a Ga vacancy near the interface of Al2O3 on As-terminated In0.5Ga0.5As(001), 5.4 Å into the In0.5Ga0.5As from interface 1, the upper As-terminated (001) face of In0.5Ga0.5As against Al2O3 by HSE (remark: one site in one model; a metastable level; the defect moves or rebonds away from this site; this method missed its lab check) → defect transition level (+3/+2) above EV of In0.5Ga0.5As 0.12 eV, defect transition level (0/-1) above EV of In0.5Ga0.5As 0.36 eV
an In vacancy near the interface of pseudomorphic In0.5Ga0.5As on InP(001), 2.2 Å into the In0.5Ga0.5As from interface 1, at a site bonded to 4 As by HSE (remark: one site in one model; one charge is only metastable; a nearby site is lower; a lower state of another sort isn't counted; this method missed its lab check) → defect transition level (-2/-3) above EV of In0.5Ga0.5As 0.55 eV, EC − Et (-2/-3, In0.5Ga0.5As) -0.04 eV, defect transition level (-2/-3) above EV of InP 1.01 eV, EC − Et (-2/-3, InP) 0.31 eV